Computed values

Within r²SCAN+U+rVV10, Rb$_{2}$MnI$_{4}$ (#11) is found to have an E$_{f}$ of -1.35 eV per atom.